| crystal | space group | case | method | result |
|---|---|---|---|---|
| sapphire (Al2O3) | - | Al-site C, charge +1, C3 symmetry | r2SCAN | ⟨d(C–O)⟩ over 3 O neighbors of the defect C 1.298 Å; total spin moment m_spin 0 Bohr magnetons |
| α-quartz O2Si | P3221, No. 154 | Na at an interstitial site complexed with Si-site C, charge +1, C1 symmetry | RPBE at r²SCAN's lattice | ⟨d(C–O)⟩ over 3 O neighbors of the defect C 1.395 Å |